Relaxed structures from a DFT study of interstitial Li at the C core of the basal 30° Shockley partial in SiC (P63mc)

They can include metastable forms and reference structures, such as a clean host or a free molecule. Learned potentials proposed many of the starting structures, and made any amorphous part.

The defect in the dipole's cell (C448LiSi448, net moment 1 μB), relaxed in r2SCAN:
897
Lattice="19.1785 -20.1684 -0.681 18.2296 20.1684 0.7312 0 0 12.3107" pbc="T T T"
Si 20.821 -2.2 0.131
C 15.434 -0.339 0.057
C 17.266 -17.958 0.195
Si 20.827 -17.332 0.2
C 20.899 -5.355 0.241
Si 19.108 -4.731 0.226
C 19.057 -2.836 0.154
C 24.433 -2.8 0.184
Si 15.505 -2.228 0.176
Si 26.209 -2.137 0.197
Si 11.793 0.241 0.202
C 15.55 -15.435 0.287
C 20.882 -15.441 0.253
Si 19.109 -14.809 0.262
C 19.138 -12.914 0.292
C 24.497 -12.923 0.318
Si 15.583 -12.29 0.323
Si 20.923 -12.289 0.294
C 15.593 -10.407 0.321
C 20.931 -10.398 0.304
Si 17.369 -9.775 0.301
Si 22.713 -9.763 0.326
C 17.365 -7.883 0.282
C 22.707 -7.862 0.319
Si 15.586 -7.266 0.296
Si 20.919 -7.245 0.284
C 15.57 -5.383 0.264
Si 13.791 -4.769 0.301
Si 24.474 -4.696 0.278
C 13.761 -2.881 0.251
C 13.804 -12.905 0.363
C 10.256 -10.392 0.425
C 26.287 -10.403 0.389
Si 12.036 -9.778 0.372
C 12.033 -7.898 0.352
Si 10.251 -7.292 0.406
Si 26.284 -7.211 0.395
C 10.247 -5.426 0.412
C 26.281 -5.3 0.36
Si 28.069 -9.767 0.456
C 28.066 -7.855 0.48
Si 8.477 -4.792 0.505
Si 29.894 -4.699 0.545
Si 10.235 -2.326 0.512
C 31.672 -5.351 0.599
C 8.473 -2.917 0.569
C 29.939 -2.802 0.605
Si 4.99 -2.221 0.648
C 3.212 -2.846 0.664
Si 31.752 -2.192 0.691
C 5.056 -0.326 0.732
C 31.878 -0.298 0.838
Si 3.312 0.312 0.767
Si 8.581 0.258 0.78
Si 35.416 0.32 0.841
Si 30.141 0.344 0.911
C 3.416 2.203 0.88
C 8.807 2.137 1.028
C 30.201 2.242 1.026
Si 7.027 2.802 0.959
Si 33.736 2.845 0.963
C 7.078 4.696 1.007
Si 5.294 5.344 0.972
Si 7.108 7.862 1.047
C 10.216 -0.513 1.071
Si 28.479 2.971 1.142
Si 10.7 5.298 1.131
Si 32.015 5.374 1.07
C 10.69 7.213 1.131
C 28.489 4.827 1.163
Si 26.709 5.42 1.24
C 26.707 7.297 1.231
Si 12.473 7.853 1.21
Si 28.487 7.904 1.172
C 12.464 9.753 1.219
Si 24.926 10.399 1.226
C 24.928 12.281 1.22
C 24.999 2.252 1.315
Si 12.54 2.79 1.346
C 12.503 4.685 1.255
C 23.182 4.753 1.322
Si 16.079 5.348 1.329
Si 21.405 5.372 1.343
C 16.052 7.245 1.286
C 21.384 7.264 1.31
Si 17.828 7.875 1.306
Si 23.154 7.897 1.284
C 17.817 9.764 1.294
C 23.149 9.776 1.266
Si 14.249 10.39 1.264
Si 19.596 10.398 1.293
C 14.252 12.29 1.284
C 19.602 12.291 1.3
Si 12.472 12.923 1.251
Si 17.827 12.914 1.31
Si 23.158 12.908 1.268
C 17.85 14.803 1.341
C 23.171 14.791 1.297
Si 16.079 15.437 1.341
Si 21.407 15.43 1.336
Si 25.075 0.352 1.437
C 14.362 2.187 1.414
C 19.71 2.215 1.427
Si 17.922 2.835 1.426
Si 23.225 2.865 1.371
C 17.867 4.725 1.359
C 16.128 17.333 1.402
Si 17.918 17.963 1.42
C 23.345 -0.298 1.526
Si 19.812 0.319 1.533
C 17.995 19.858 1.499
C 12.857 -0.376 1.648
C 18.064 -0.322 1.571
Si 14.549 0.291 1.573
C 19.926 -17.96 1.725
Si 18.162 -17.329 1.742
C 16.4 -2.85 1.724
C 21.733 -2.824 1.693
Si 18.156 -2.212 1.681
Si 23.503 -2.182 1.688
C 18.212 -15.44 1.796
Si 16.443 -14.806 1.825
Si 21.785 -14.811 1.803
C 21.815 -12.914 1.832
Si 18.25 -12.291 1.836
C 18.259 -10.403 1.84
Si 20.038 -9.769 1.839
C 14.708 -7.899 1.844
C 20.032 -7.873 1.825
Si 18.249 -7.256 1.815
C 18.229 -5.368 1.777
C 23.583 -5.335 1.82
Si 16.445 -4.744 1.787
Si 21.784 -4.719 1.774
C 27.207 -2.722 1.817
Si 12.881 -2.273 1.79
C 16.469 -12.913 1.855
Si 12.923 -12.277 1.913
Si 23.603 -12.294 1.856
C 12.928 -10.4 1.904
C 23.609 -10.397 1.873
Si 14.707 -9.781 1.865
Si 25.392 -9.76 1.918
C 25.388 -7.848 1.923
Si 12.931 -7.294 1.879
Si 23.598 -7.231 1.863
C 12.931 -5.429 1.859
Si 11.156 -4.846 1.933
Si 27.191 -4.654 1.905
C 11.173 -3.017 1.932
Si 9.364 -9.775 1.973
C 9.362 -7.898 1.958
Si 7.587 -7.279 2.022
Si 28.965 -7.224 2.037
C 7.589 -5.407 2.046
C 28.975 -5.318 2.053
Si 5.827 -4.757 2.106
Si 7.602 -2.253 2.124
Si 29.051 -2.16 2.145
Si 32.58 -4.723 2.162
C 5.84 -2.87 2.168
C 32.63 -2.826 2.23
Si 2.344 -2.21 2.218
C 7.608 -0.36 2.233
Si 34.428 -2.202 2.269
C 2.417 -0.314 2.296
Si 0.662 0.318 2.319
Si 5.918 0.299 2.3
Si 27.635 0.55 2.348
C 34.516 -0.307 2.368
Si 32.759 0.329 2.404
Si 4.326 2.83 2.44
C 29.273 -0.294 2.456
C 6.094 2.186 2.46
C 32.842 2.219 2.497
C 4.384 4.72 2.495
Si 9.798 2.732 2.622
Si 31.09 2.861 2.567
C 9.797 4.648 2.636
C 31.123 4.75 2.615
Si 8.001 5.308 2.567
C 8.007 7.221 2.591
C 27.62 2.369 2.706
Si 29.369 5.418 2.694
C 29.375 7.295 2.703
Si 9.792 7.849 2.659
C 9.786 9.755 2.684
Si 11.569 10.392 2.749
C 10.248 -0.525 2.829
Si 25.852 2.918 2.825
C 25.827 4.791 2.798
Si 13.396 5.325 2.804
Si 24.054 5.397 2.845
C 13.374 7.228 2.765
C 24.042 7.282 2.821
Si 15.154 7.865 2.813
Si 20.494 7.884 2.847
Si 25.817 7.904 2.777
C 15.143 9.757 2.809
C 20.485 9.77 2.83
C 25.814 9.777 2.758
Si 16.925 10.393 2.83
Si 22.262 10.402 2.809
C 11.569 12.3 2.775
C 16.931 12.29 2.844
C 22.267 12.29 2.811
Si 15.152 12.914 2.833
Si 20.494 12.914 2.84
C 11.643 2.148 2.878
C 22.359 2.229 2.93
Si 15.244 2.821 2.948
C 15.192 4.711 2.87
C 20.528 4.736 2.893
Si 18.747 5.36 2.89
C 18.721 7.254 2.851
C 15.176 14.807 2.864
C 20.514 14.8 2.871
Si 18.747 15.435 2.889
C 18.791 17.329 2.948
C 26.055 -0.247 2.991
Si 22.45 0.335 3.045
C 17.043 2.205 2.976
Si 20.58 2.847 2.952
C 15.428 -0.337 3.14
C 20.705 -0.312 3.091
Si 11.883 0.253 3.089
Si 17.167 0.309 3.097
C 19.055 -2.836 3.235
Si 20.819 -2.2 3.211
C 17.266 -17.957 3.272
Si 20.828 -17.332 3.278
C 20.883 -15.442 3.331
Si 19.109 -14.809 3.34
C 15.572 -5.383 3.343
C 20.898 -5.355 3.32
Si 19.108 -4.731 3.305
C 13.765 -2.882 3.328
C 24.449 -2.788 3.261
Si 15.508 -2.228 3.256
Si 26.237 -2.118 3.281
C 15.55 -15.435 3.364
C 13.805 -12.905 3.442
C 19.139 -12.914 3.37
C 24.5 -12.928 3.396
Si 15.584 -12.29 3.403
Si 20.923 -12.29 3.372
C 15.593 -10.407 3.402
C 20.931 -10.399 3.382
Si 17.37 -9.775 3.38
Si 22.713 -9.764 3.404
C 12.034 -7.899 3.43
C 17.366 -7.883 3.36
C 22.706 -7.863 3.397
Si 15.587 -7.267 3.373
Si 20.919 -7.246 3.362
C 26.283 -5.3 3.436
Si 13.792 -4.771 3.377
Si 24.48 -4.69 3.356
Si 10.26 -2.334 3.408
C 10.255 -10.391 3.504
C 26.287 -10.404 3.466
Si 12.036 -9.778 3.451
Si 28.07 -9.768 3.532
Si 10.252 -7.295 3.489
Si 26.285 -7.211 3.471
C 10.249 -5.429 3.488
C 28.066 -7.856 3.557
Si 8.481 -4.789 3.572
Si 29.893 -4.7 3.628
C 8.489 -2.91 3.613
C 31.671 -5.351 3.677
C 3.209 -2.847 3.744
C 29.935 -2.804 3.695
Si 4.985 -2.224 3.728
Si 8.663 0.23 3.687
Si 31.747 -2.188 3.776
C 5.04 -0.329 3.821
C 31.858 -0.294 3.935
Si 3.303 0.312 3.855
Si 35.418 0.321 3.917
Si 30.101 0.352 4.007
C 3.417 2.203 3.959
Si 7.046 2.781 4.027
Si 33.736 2.845 4.04
Si 5.301 5.336 4.048
C 8.846 2.105 4.082
C 30.203 2.24 4.11
C 7.089 4.681 4.082
Si 32.016 5.374 4.147
Si 7.11 7.859 4.123
Si 28.474 2.928 4.229
C 28.485 4.803 4.245
Si 10.7 5.295 4.207
C 10.69 7.21 4.208
Si 28.486 7.906 4.25
C 12.501 4.683 4.338
Si 26.711 5.415 4.319
C 26.708 7.294 4.309
Si 12.473 7.852 4.287
C 12.464 9.752 4.297
C 23.149 9.776 4.343
Si 14.248 10.389 4.342
Si 24.926 10.399 4.305
C 24.927 12.28 4.3
Si 12.472 12.922 4.328
Si 23.157 12.907 4.347
C 24.999 2.261 4.39
Si 12.537 2.788 4.424
Si 23.225 2.866 4.447
C 17.866 4.725 4.437
C 23.182 4.753 4.399
Si 16.078 5.348 4.407
Si 21.405 5.373 4.42
C 16.052 7.244 4.364
C 21.383 7.264 4.387
Si 17.828 7.875 4.383
Si 23.153 7.897 4.362
C 17.817 9.764 4.372
Si 19.596 10.398 4.371
C 14.252 12.29 4.362
C 19.602 12.291 4.378
Si 17.827 12.914 4.388
C 17.851 14.803 4.419
C 23.17 14.789 4.377
Si 16.08 15.437 4.418
Si 21.406 15.429 4.415
Si 25.114 0.369 4.498
C 14.352 2.185 4.494
C 19.708 2.215 4.506
Si 17.921 2.835 4.504
C 16.129 17.332 4.479
Si 17.918 17.963 4.497
C 23.364 -0.289 4.587
Si 14.502 0.291 4.641
Si 19.808 0.319 4.614
C 17.997 19.858 4.577
C 12.759 -0.381 4.673
C 18.061 -0.323 4.654
C 19.926 -17.96 4.803
Si 18.162 -17.33 4.82
C 16.396 -2.848 4.805
C 21.735 -2.821 4.769
Si 12.851 -2.267 4.849
Si 18.153 -2.212 4.761
Si 23.507 -2.174 4.761
C 18.212 -15.44 4.874
Si 16.443 -14.806 4.904
Si 21.789 -14.815 4.879
C 16.469 -12.914 4.933
C 21.817 -12.916 4.909
Si 18.25 -12.291 4.914
Si 23.605 -12.295 4.932
C 18.259 -10.403 4.918
C 23.609 -10.397 4.949
Si 14.704 -9.775 4.943
Si 20.038 -9.769 4.917
C 14.7 -7.888 4.921
C 20.031 -7.873 4.903
Si 18.248 -7.255 4.893
Si 23.598 -7.23 4.938
C 12.909 -5.396 4.935
C 18.227 -5.367 4.856
C 23.583 -5.335 4.894
Si 16.443 -4.742 4.866
Si 21.785 -4.717 4.851
C 27.198 -2.732 4.898
Si 12.923 -12.275 4.991
C 12.928 -10.399 4.983
Si 25.392 -9.759 4.994
C 9.363 -7.898 5.039
C 25.388 -7.847 4.999
Si 12.92 -7.275 4.956
Si 11.13 -4.785 4.999
Si 27.189 -4.658 4.983
C 11.105 -2.897 4.98
Si 9.364 -9.774 5.053
Si 7.589 -7.276 5.099
Si 28.965 -7.226 5.114
C 7.595 -5.401 5.121
C 28.973 -5.322 5.131
Si 5.833 -4.755 5.181
Si 32.582 -4.724 5.239
C 5.859 -2.865 5.238
Si 7.64 -2.267 5.185
Si 29.022 -2.148 5.224
C 7.726 -0.375 5.241
C 32.635 -2.829 5.305
Si 2.344 -2.21 5.298
Si 34.432 -2.202 5.345
Si 5.975 0.286 5.347
C 2.413 -0.315 5.379
C 34.525 -0.307 5.444
Si 0.66 0.317 5.4
C 29.161 -0.263 5.517
Si 32.772 0.33 5.473
C 6.118 2.174 5.534
Si 4.338 2.821 5.516
C 32.846 2.22 5.575
Si 31.095 2.863 5.641
C 4.391 4.714 5.571
Si 8 5.306 5.644
Si 9.787 2.724 5.692
C 9.794 4.642 5.713
C 31.125 4.751 5.692
C 8.007 7.22 5.669
Si 9.791 7.851 5.735
C 27.591 2.372 5.779
Si 29.37 5.421 5.764
C 13.374 7.23 5.842
C 29.376 7.297 5.778
C 9.786 9.755 5.761
C 25.815 9.777 5.835
Si 11.569 10.392 5.826
Si 25.837 2.929 5.9
C 15.19 4.711 5.947
C 25.821 4.798 5.877
Si 13.396 5.329 5.88
Si 24.051 5.401 5.922
C 18.721 7.254 5.929
C 24.041 7.284 5.898
Si 15.154 7.865 5.891
Si 20.494 7.884 5.924
Si 25.817 7.904 5.854
C 15.143 9.758 5.887
C 20.485 9.77 5.908
Si 16.925 10.393 5.908
Si 22.262 10.402 5.888
C 11.569 12.299 5.852
C 16.931 12.29 5.922
C 22.267 12.29 5.889
Si 15.152 12.914 5.91
Si 20.494 12.914 5.918
C 15.178 14.806 5.942
C 20.514 14.8 5.95
C 25.949 -0.285 6.047
C 11.632 2.129 5.968
C 22.361 2.229 6.008
Si 15.242 2.821 6.026
Si 20.58 2.846 6.03
C 20.528 4.735 5.971
Si 18.746 5.36 5.968
Si 18.747 15.435 5.968
C 18.791 17.329 6.027
Si 22.46 0.335 6.115
Si 27.59 0.554 6.142
C 17.039 2.204 6.053
C 15.397 -0.334 6.209
C 20.71 -0.312 6.167
Si 11.864 0.213 6.162
Si 17.148 0.308 6.168
C 19.054 -2.835 6.313
C 24.433 -2.801 6.34
Si 15.489 -2.224 6.331
Si 20.82 -2.2 6.288
C 17.266 -17.958 6.35
Si 20.832 -17.334 6.354
C 15.55 -15.435 6.442
C 20.885 -15.443 6.408
Si 19.111 -14.81 6.417
C 19.14 -12.914 6.447
Si 20.924 -12.29 6.449
C 17.362 -7.88 6.437
Si 20.919 -7.245 6.44
C 15.563 -5.376 6.42
C 20.898 -5.354 6.397
Si 19.107 -4.73 6.383
Si 24.474 -4.696 6.434
C 13.738 -2.864 6.402
Si 26.209 -2.137 6.352
C 13.804 -12.904 6.52
C 24.499 -12.926 6.474
Si 15.583 -12.289 6.48
C 15.592 -10.404 6.478
C 20.932 -10.399 6.459
C 26.286 -10.402 6.542
Si 12.036 -9.773 6.528
Si 17.368 -9.773 6.457
Si 22.713 -9.763 6.481
C 12.033 -7.891 6.508
C 22.706 -7.862 6.474
Si 15.582 -7.262 6.451
Si 26.284 -7.211 6.549
C 26.281 -5.3 6.515
Si 13.781 -4.758 6.456
C 10.226 -0.495 6.516
C 10.257 -10.39 6.582
Si 28.069 -9.767 6.61
C 28.066 -7.856 6.635
Si 10.254 -7.279 6.562
C 10.252 -5.406 6.562
Si 10.236 -2.311 6.568
Si 8.478 -4.783 6.655
Si 29.894 -4.699 6.7
C 8.475 -2.909 6.707
C 31.672 -5.351 6.754
C 3.218 -2.845 6.819
C 29.939 -2.802 6.76
Si 4.999 -2.224 6.801
Si 31.752 -2.192 6.847
Si 8.573 0.2 6.833
C 5.079 -0.328 6.882
Si 3.325 0.31 6.923
C 31.878 -0.298 6.994
Si 35.416 0.32 6.998
C 3.424 2.201 7.033
Si 30.141 0.344 7.067
Si 7.041 2.788 7.115
Si 33.736 2.845 7.119
Si 5.298 5.339 7.126
C 8.837 2.12 7.183
C 30.201 2.242 7.182
C 7.087 4.687 7.162
Si 32.015 5.374 7.226
Si 7.108 7.864 7.199
Si 28.479 2.972 7.298
C 28.489 4.827 7.319
Si 10.7 5.304 7.28
C 10.689 7.215 7.284
Si 28.487 7.905 7.328
C 12.499 4.69 7.413
Si 26.709 5.421 7.396
C 16.051 7.244 7.441
C 26.708 7.298 7.387
Si 12.473 7.854 7.365
Si 23.154 7.897 7.44
C 12.464 9.753 7.375
C 17.817 9.764 7.449
C 23.149 9.777 7.421
Si 14.249 10.39 7.419
Si 19.596 10.398 7.449
Si 24.927 10.401 7.382
C 14.252 12.29 7.439
C 24.929 12.283 7.377
Si 12.472 12.923 7.406
Si 23.158 12.909 7.424
C 24.999 2.252 7.471
Si 12.549 2.801 7.505
Si 23.225 2.865 7.527
C 17.864 4.724 7.515
C 23.183 4.753 7.477
Si 16.076 5.347 7.485
Si 21.405 5.373 7.498
C 21.384 7.264 7.465
Si 17.828 7.875 7.461
C 19.602 12.291 7.456
Si 17.827 12.914 7.465
C 17.851 14.804 7.497
C 23.173 14.791 7.453
Si 16.079 15.437 7.496
Si 21.409 15.43 7.492
Si 25.075 0.352 7.592
C 14.356 2.19 7.575
C 19.705 2.214 7.583
Si 17.917 2.834 7.582
C 16.129 17.333 7.559
Si 17.919 17.963 7.576
C 18.046 -0.322 7.728
C 23.346 -0.298 7.681
Si 14.5 0.294 7.735
Si 19.802 0.319 7.689
C 17.996 19.858 7.658
C 21.733 -2.824 7.848
Si 18.145 -2.211 7.837
Si 23.503 -2.182 7.844
C 12.77 -0.352 7.81
Li 10.499 1.008 7.766
C 19.93 -17.961 7.879
Si 18.164 -17.33 7.897
C 18.223 -5.365 7.933
Si 16.437 -4.739 7.944
Si 21.784 -4.719 7.929
C 16.384 -2.844 7.881
Si 12.845 -2.248 7.946
C 18.213 -15.441 7.951
Si 16.444 -14.806 7.98
Si 21.787 -14.813 7.957
C 16.469 -12.913 8.01
C 21.816 -12.915 7.987
Si 18.25 -12.29 7.991
Si 23.603 -12.293 8.01
C 18.259 -10.402 7.995
C 23.609 -10.396 8.027
Si 14.704 -9.774 8.021
Si 20.037 -9.768 7.995
C 14.7 -7.888 7.999
C 20.03 -7.872 7.98
Si 12.922 -7.275 8.034
Si 18.246 -7.253 7.97
Si 23.597 -7.23 8.017
C 12.914 -5.401 8.015
C 23.583 -5.335 7.975
C 27.207 -2.722 7.972
Si 12.923 -12.274 8.069
C 12.927 -10.397 8.06
Si 9.366 -9.768 8.129
Si 25.392 -9.759 8.072
C 9.366 -7.887 8.115
C 25.388 -7.848 8.077
Si 11.139 -4.792 8.09
Si 27.191 -4.655 8.06
C 11.122 -2.933 8.087
Si 7.589 -7.273 8.177
Si 28.965 -7.223 8.192
C 7.594 -5.399 8.202
C 28.975 -5.318 8.208
Si 5.833 -4.753 8.261
Si 32.58 -4.723 8.317
C 5.854 -2.865 8.322
Si 7.626 -2.251 8.281
Si 29.051 -2.16 8.301
C 32.63 -2.826 8.385
Si 2.352 -2.21 8.374
Si 34.428 -2.202 8.424
C 7.678 -0.359 8.38
C 2.432 -0.314 8.453
C 34.516 -0.307 8.524
Si 0.671 0.317 8.475
Si 5.959 0.293 8.45
Si 27.635 0.55 8.503
C 29.273 -0.294 8.611
Si 32.759 0.329 8.559
C 6.105 2.183 8.615
Si 4.332 2.827 8.594
C 4.387 4.718 8.649
C 32.842 2.219 8.653
Si 31.09 2.861 8.722
Si 7.984 5.329 8.726
C 8.002 7.232 8.747
C 9.787 4.697 8.801
C 31.123 4.75 8.77
Si 29.369 5.419 8.85
Si 9.791 7.853 8.815
C 9.786 9.757 8.839
C 27.62 2.369 8.861
Si 9.749 2.834 8.854
C 13.373 7.229 8.921
C 29.376 7.295 8.858
Si 25.818 7.906 8.932
C 25.816 9.781 8.913
Si 11.569 10.394 8.904
C 11.569 12.3 8.93
C 11.62 2.163 9.044
Si 25.852 2.918 8.98
C 15.189 4.711 9.028
C 20.528 4.736 9.048
C 25.827 4.791 8.953
Si 13.393 5.327 8.963
Si 18.747 5.36 9.045
Si 24.055 5.398 9
C 18.721 7.254 9.006
C 24.043 7.283 8.976
Si 15.154 7.865 8.969
Si 20.494 7.884 9.002
C 15.143 9.758 8.964
C 20.486 9.77 8.986
Si 16.925 10.393 8.986
Si 22.262 10.403 8.965
C 16.93 12.29 8.999
C 22.267 12.292 8.967
Si 15.152 12.915 8.988
Si 20.495 12.915 8.995
C 15.176 14.807 9.019
C 20.517 14.802 9.027
Si 18.749 15.435 9.045
C 26.055 -0.248 9.146
C 17.037 2.205 9.134
C 22.358 2.229 9.084
Si 15.239 2.821 9.11
Si 20.579 2.847 9.106
C 18.796 17.33 9.103
C 20.703 -0.313 9.242
Si 22.449 0.335 9.199
C 15.39 -0.332 9.305
Si 17.145 0.309 9.254
C 17.266 -17.958 9.426
Si 20.831 -17.334 9.432
C 19.053 -2.836 9.387
C 24.45 -2.788 9.416
Si 15.486 -2.223 9.416
Si 20.817 -2.2 9.364
Si 26.237 -2.118 9.436
Si 11.882 0.232 9.391
C 15.551 -15.435 9.519
C 20.884 -15.442 9.486
Si 19.11 -14.81 9.495
C 19.139 -12.914 9.525
Si 20.923 -12.29 9.527
C 20.931 -10.399 9.537
Si 17.368 -9.772 9.534
C 17.361 -7.88 9.515
Si 15.581 -7.261 9.529
Si 20.918 -7.245 9.517
C 15.561 -5.375 9.499
C 20.897 -5.355 9.475
Si 13.779 -4.754 9.536
Si 19.106 -4.73 9.459
Si 24.48 -4.69 9.511
C 13.734 -2.861 9.493
C 10.241 -0.459 9.544
C 13.805 -12.904 9.596
C 24.496 -12.922 9.552
Si 15.584 -12.288 9.557
Si 26.285 -12.302 9.6
C 15.592 -10.404 9.556
C 26.286 -10.4 9.622
Si 12.036 -9.772 9.606
Si 22.712 -9.763 9.559
C 12.033 -7.89 9.585
C 22.706 -7.862 9.552
Si 10.254 -7.276 9.644
Si 26.285 -7.211 9.626
C 10.252 -5.402 9.65
C 26.283 -5.3 9.591
Si 10.236 -2.278 9.634
C 10.256 -10.389 9.658
Si 28.07 -9.766 9.688
C 28.067 -7.855 9.712
Si 8.48 -4.777 9.733
C 31.671 -5.351 9.832
Si 29.893 -4.7 9.783
C 8.481 -2.901 9.787
C 3.219 -2.844 9.9
C 29.935 -2.804 9.85
Si 5 -2.222 9.885
Si 31.746 -2.188 9.932
Si 8.648 0.266 9.946
C 5.078 -0.327 9.982
Si 3.325 0.311 10.01
C 31.858 -0.294 10.09
Si 35.419 0.32 10.071
C 3.421 2.202 10.112
Si 30.1 0.352 10.162
Si 7.023 2.803 10.194
Si 33.737 2.845 10.195
C 7.077 4.699 10.24
Si 5.292 5.345 10.206
C 8.807 2.152 10.27
C 30.203 2.24 10.266
Si 32.017 5.374 10.302
Si 28.474 2.928 10.384
C 28.485 4.803 10.4
Si 10.701 5.315 10.379
C 10.69 7.221 10.367
Si 12.474 7.857 10.444
Si 28.486 7.908 10.404
C 24.999 2.261 10.545
C 12.496 4.684 10.497
Si 26.712 5.416 10.474
C 16.052 7.245 10.519
C 21.384 7.265 10.542
C 26.709 7.295 10.464
Si 17.829 7.876 10.538
Si 23.154 7.897 10.517
C 12.465 9.756 10.452
C 17.818 9.764 10.527
C 23.149 9.777 10.498
Si 14.249 10.39 10.497
Si 19.596 10.399 10.526
Si 24.926 10.401 10.459
C 14.252 12.291 10.517
C 19.602 12.292 10.533
C 24.928 12.282 10.454
Si 12.472 12.923 10.484
Si 17.827 12.914 10.543
Si 23.158 12.91 10.502
C 23.174 14.793 10.533
Si 12.524 2.785 10.595
Si 23.225 2.866 10.601
C 17.866 4.725 10.591
C 23.182 4.754 10.554
Si 16.079 5.349 10.562
Si 21.405 5.373 10.575
C 17.851 14.804 10.574
Si 16.08 15.437 10.573
Si 21.41 15.431 10.571
C 16.13 17.332 10.634
C 23.364 -0.289 10.74
Si 25.114 0.369 10.652
C 14.345 2.187 10.656
C 19.709 2.215 10.66
Si 17.921 2.836 10.659
Si 17.92 17.963 10.652
C 17.999 19.858 10.73
C 18.061 -0.323 10.801
Si 14.494 0.293 10.843
Si 19.808 0.319 10.764
C 21.736 -2.821 10.922
Si 18.152 -2.212 10.913
Si 23.507 -2.174 10.915
C 19.926 -17.96 10.957
Si 18.162 -17.33 10.975
C 18.212 -15.44 11.029
Si 21.786 -14.813 11.036
Si 18.248 -7.254 11.048
C 18.227 -5.367 11.01
C 23.583 -5.335 11.049
Si 16.442 -4.742 11.02
Si 21.785 -4.717 11.005
C 16.395 -2.849 10.955
Si 12.843 -2.254 11.045
C 12.745 -0.368 10.961
Si 16.443 -14.806 11.058
C 16.469 -12.914 11.087
C 21.815 -12.914 11.065
Si 12.923 -12.275 11.145
Si 18.25 -12.291 11.068
Si 23.602 -12.291 11.089
C 12.928 -10.398 11.137
C 18.259 -10.403 11.072
C 23.608 -10.395 11.105
Si 14.703 -9.774 11.098
Si 20.038 -9.769 11.072
C 14.697 -7.885 11.077
C 20.031 -7.873 11.057
Si 12.917 -7.271 11.113
Si 23.598 -7.23 11.094
C 12.903 -5.39 11.095
Si 27.188 -4.658 11.139
C 27.198 -2.732 11.053
Si 9.364 -9.773 11.205
Si 25.392 -9.758 11.151
C 9.362 -7.897 11.189
C 25.388 -7.846 11.155
Si 11.123 -4.77 11.18
C 11.091 -2.871 11.2
Si 7.589 -7.275 11.254
Si 28.965 -7.225 11.27
C 7.595 -5.401 11.278
C 28.973 -5.322 11.287
Si 5.836 -4.75 11.34
Si 32.582 -4.724 11.394
C 5.865 -2.858 11.403
Si 7.648 -2.25 11.362
Si 29.022 -2.148 11.379
C 32.635 -2.829 11.46
Si 2.345 -2.209 11.451
Si 34.432 -2.202 11.5
C 7.751 -0.353 11.48
C 2.416 -0.314 11.528
Si 5.989 0.292 11.536
C 34.525 -0.307 11.597
Si 0.662 0.318 11.551
Si 32.772 0.33 11.628
C 29.161 -0.263 11.672
C 6.103 2.183 11.695
C 32.846 2.22 11.73
Si 4.329 2.824 11.674
C 4.385 4.718 11.728
Si 31.095 2.863 11.796
C 31.125 4.751 11.847
Si 7.995 5.315 11.804
C 8.006 7.226 11.824
C 27.591 2.372 11.934
Si 9.773 2.735 11.879
C 9.79 4.653 11.874
Si 29.37 5.421 11.918
C 29.376 7.297 11.932
Si 9.79 7.855 11.895
C 9.786 9.758 11.918
C 25.821 4.798 12.032
Si 13.397 5.329 12.038
C 13.375 7.231 11.998
Si 15.155 7.866 12.046
Si 25.817 7.904 12.009
C 15.144 9.758 12.042
C 25.815 9.778 11.99
Si 11.569 10.394 11.982
Si 22.262 10.402 12.042
C 11.569 12.3 12.008
C 22.267 12.29 12.044
C 11.604 2.129 12.129
Si 25.837 2.929 12.055
C 15.193 4.713 12.102
C 20.529 4.735 12.126
Si 18.747 5.36 12.123
Si 24.051 5.401 12.077
C 18.721 7.254 12.084
C 24.041 7.284 12.054
Si 20.494 7.884 12.079
C 20.486 9.77 12.063
Si 16.926 10.394 12.063
C 16.931 12.29 12.077
Si 15.152 12.914 12.066
Si 20.495 12.914 12.073
C 15.178 14.806 12.097
C 20.515 14.801 12.104
Si 18.747 15.435 12.122
C 25.948 -0.285 12.201
C 17.044 2.205 12.207
C 22.362 2.229 12.162
Si 15.244 2.823 12.183
Si 20.582 2.847 12.184
C 18.791 17.329 12.181
C 20.713 -0.312 12.319
Si 17.169 0.309 12.323
Si 22.461 0.335 12.268
Si 27.59 0.554 12.297
